Computed values

- freestanding (001)-oriented ZrO2 thin film 6 cation layers thick, cut from the ferroelectric orthorhombic Pca2_1 phase, polar c axis, 1×2 cell, 2 OH⁻ on the P+ face and 2 H⁺ on the P− face, 2 Dy_Zr + 1 V_O per 53 Å² cell, Dy in the outermost cation layer of the P− face: PBEsol on r²SCAN+rVV10 geometries (remark: the same calculation in r2SCAN+rVV10 missed its lab check; the doped film is only metastable with the dopants in the middle; includes a rearrangement of a face with the dopants in the middle) Dy segregation energy relative to the film centre, negative when favourable -0.218 eV per Dy
- vacuum-separated HfO2 (-111) slab containing 6 cation layers and constructed from the monoclinic structure (space group P21/c), Hf-site Dy doping in the second metal layer, 2 Dy and 1 vacant O site per 44 Å² of film, uncapped: r²SCAN+rVV10 (remark: this method missed its lab check; includes a move of the O vacancy to the surface) Dy segregation energy relative to the film centre, negative when favourable -0.538 eV per Dy